DFT results

W₃Ag₂ (Fmmm, no. 69), (010)-oriented surface, slab thickness = 8.9 Å by AM05 => density of states within about 0.2 eV of the Fermi level 0.758 states/eV per atom
AgCrSe₂ (R3m, no. 160), copper replacing silver (CuAg), 1 out of 7 by GGA-PBEsol => substitution energy 0.11 eV
TiSiO₄ (P2₁, no. 4), (001)-oriented surface, slab thickness = 4.8 Å by GGA-PBEsol => electron affinity 5.25 eV
BiCuSeO (P4/nmm, no. 129), (100)-oriented surface, slab thickness = 4.0 Å by GGA-PBE => ionization potential 3.91 eV
rock-salt PbTe, (110)-oriented surface, slab thickness = 13.9 Å by GGA-PBE => electron affinity 3.93 eV [lab value: PbTe (Fm-3m): electron affinity = 4.6 eV]
Pb₂O₃ (Cmcm, no. 63), (010)-oriented surface, slab thickness = 16.6 Å by GGA-PBEsol => mean distance to the nearest neighbour 2.226 Å, distance between the film's outermost nuclei 15.77 Å, shortest distance between two atoms 2.173 Å
TaWMoS₆ (Cm, no. 8), free-standing 2D crystal, 1-layer slab by r2SCAN+rVV10 => formation energy -1.04 eV/atom
WMo2Si6 (C222), (001) surface, 19.9 Å film by PET-MAD-S 1.6 (machine-learned potential) => surface energy 1.75 J/m2
InGaSb2 (P3m1), (11-20) surface, 6.7 Å film by GGA-PBEsol => surface energy 0.43 J/m2
ordered Mg₀.₅Cd₀.₅Se (R3m, no. 160), (112̄0)-oriented surface, slab thickness = 10.8 Å by GGA-PBE => ionization potential 5.93 eV
Al₂Au (I4/mcm, no. 140), neutral aluminum-on-gold antisite (AlAu), 24 atoms/cell by GGA-PBEsol => mean outward shift of the defect site's first shell of neighbours 0.014 Å, largest shift of a host atom 0.165 Å
LiZnPTe₂Se₂ (C2, no. 5) by rev-vdW-DF2 => electron effective mass 0.66 m_e
β-PbO, silver replacing lead (AgPb), 1 out of 16 by rVV10 => net spin moment of the cell 1 μB, largest spin moment on one atom 0.280 μB
Sn₂GeSe₆ (C2/m, no. 12), neutral germanium-on-tin antisite (GeSn), 27 atoms/cell by r²SCAN => theoretical widest gap near the Fermi level 0.257 eV, theoretical gap between filled and empty levels 0.257 eV
CaZn₄Pd (Cmmm, no. 65) by PET-OMat-S (machine-learned potential) => volume 17.8 Å³/atom
bridgmanite (MgSiO3) (Pnma), neutral Si vacancy, 40-atom cell, from the pure elements by LDA => formation energy 14.68 eV